| Compound | Symmetry | Case | Method | Calculated bandgap energy [eV] |
|---|---|---|---|---|
| rhombohedral TiTaSi2 (11-20) surface | R-3m | 3.6 Å film | GGA-PBE | 0.00 |